Calculated properties

| compound | symmetry | functional | result |
|---|---|---|---|
| TiPdRhGa | I-4m2 | r²SCAN | resistivity–mean free path product in the basal plane 70.32 10⁻¹⁶ Ω m²; c-axis resistivity–mean free path product 24.49 10⁻¹⁶ Ω m² |
| WS3 | P4/ncc, no. 130 | HSE06+D3 | calculated E_gap 1.78 eV |